First-principles data

Formula; Symmetry; Method; Crystallographic density Dx [g/cm^3]; Energy above the convex hull of competing phases [meV per atom]; Cohesive energy Ec [eV/atom]
GaSbTe; Pnma; r2SCAN+rVV10; 5.86; 15; 3.04